First-principles data

Compound, Functional, Nearest-neighbour distance to Ru at the foot of the step [angstrom], Bader partial charge at the base of the step [e], Hirshfeld local magnetic moment magnitude at the bottom of the step [μB]
a single Co adatom at a B step (with a triangular microfacet) of Ru(0001), DFT-PBEsol, 2.38, 0.12, 1.77